First-principles data

When hafnium zirconium iridium antimonide (Hf3ZrIr4Sb4) (P-42m, tetragonal) is calculated with LAK (remark: doubtful: it includes the strain energy of another functional's geometry), the energy of mixing from HfIrSb and ZrIrSb in the P-42m structure is 17.01 meV/atom.